First-principles data

The reaction Si (adatom) + In (top layer) → Si (top layer) + In (adatom) (incorporation of an adatom) on bare InAs(110) surface (lateral cell area of 1.57 nm²) was studied in RPBE//r²SCAN+rVV10 (remark: not checked against measurements), where its incorporation energy (negative if favourable) equals -1.29 eV.